Calculated properties

Q: What does rev-vdW-DF2 give for orthorhombic InLiS₂ [Pmn2₁] (remark: doubtful)?
A: The direction-averaged hole mass mh (harmonic mean) is 1.247 mₑ.

Task: estimate the AM05 result for hexagonal Cu₂K₂SeTe [P-6m2] (remark: doubtful: it includes the strain energy of another functional's geometry).
Answer: heat of formation -0.54 eV/atom

Q: What does vdW-DF2 give for Pt3Mg [Pm-3m]?
A: The theoretical bandgap energy is 0.00 eV.

Q: What does HSE06+D3 give for SeS [P1] (+1.5% biaxial strain in the (010) plane)?
A: The volume is 29.4 A^3/atom.

Q: What does HSE give for tetragonal AlZn₂LiSe₄ [I-4]?
A: The theoretical bandgap energy is 3.06 eV.

Task: estimate the BEEF-vdW result for tetragonal Al₂ZnSc₃ [P4/mmm].
Answer: volume 19.1 A^3/atom

Task: estimate the GGA-PBEsol result for tetragonal Cu₃Au₄ [I4/mmm].
Answer: heat of formation -0.03 eV/atom

Task: estimate the r²SCAN result for monoclinic SrBaC₂O₆ [Pm].
Answer: calculated density 3.941 g/cm3, mean NN distance 1.553 Å, lattice parameter a 4.450 Å, b 5.180 Å, c-axis length 6.676 Å and lattice angle β of the conventional cell 109.2 °

Q: What does TPSS give for tetragonal Pt₆MoAl [P4/mmm] (remark: doubtful: it includes the strain energy of another functional's geometry)?
A: The heat of formation is -0.45 eV/atom.

Q: What does r2SCAN+rVV10 give for trigonal GaIn₅Se₃S₃ [P3m1]?
A: The electron effective mass m* is 0.15 mₑ.

Q: What does MACE-MPA-0 (machine-learned potential) give for rhombohedral InScS₂ [R-3m]?
A: The heat of formation is -1.31 eV/atom.

Q: What does GGA-PBEsol give for cubic Ga₂Sc₆N [Fm-3m]?
A: The Voigt-Reuss-Hill Poisson ratio ν_VRH is 0.220, the longitudinal wave speed cL in a polycrystal is 6.185 km s⁻¹, the aggregate shear-wave velocity VS is 3.704 km s⁻¹ and the Debye temperature from elastic constants is 463.7 K.

Q: What does SevenNet-0 (machine-learned potential) give for tetragonal AlMgBa₄ [P4/mmm] (remark: without LO-TO splitting)?
A: The top zone-centre optical mode is 152 cm-1.

Task: estimate the rVV10 result for AsP [P-3m1] (at 4 GPa) (remark: without LO-TO splitting).
Answer: top zone-centre optical mode 405 cm-1

Task: estimate the MACE-MPA-0 (machine-learned potential) result for V4C2SSe [P-6m2].
Answer: heat of formation -0.69 eV/atom

Q: What does SCAN give for tetragonal GaAlZr₄ [I422]?
A: The density of electronic states g(E) within roughly 0.2 eV on either side of the Fermi level is 1.006 states/eV per atom.

Q: What does r²SCAN give for tetragonal GaPtZr₄ [I422]?
A: The electron-phonon resistivity at 300 K is 103.0 uOhm cm.

Q: What does r2SCAN+D3(BJ) give for V4S5Te3 [P3m1]?
A: The lowest ω_opt(Γ) (< 0 if imaginary) is -63.43 cm-1.

Task: estimate the WC result for orthorhombic Cu₅Co [Cmmm] (lattice fixed to that of PdCu₅).
Answer: magnetization M 0.23 μB/atom

Q: What does GGA-PBEsol give for GeSiC2 [R3m]?
A: The volume is 11.6 A^3/atom.

Task: estimate the GW (G0W0 from PBE) result for trigonal AlGa₄YN₆ [P3m1].
Answer: theoretical direct band gap 2.994 eV

Q: What does DFT-LDA give for double perovskite La₂MgGeO₆ ([11-20] axis strained uniaxially by +3%) (remark: doubtful)?
A: The elastic strain energy is 7.201 meV/atom and the uniaxial tensile stress (negative in compression) is 7.565 GPa.

Task: estimate the WC result for rhombohedral SnY₂S [R-3m].
Answer: volume 24.0 A^3/atom

Q: What does vdW-DF-C09 give for MgRuGa [Pmmm] (+1.6% biaxial strain in the (100) plane)?
A: The volume is 18.5 A^3/atom.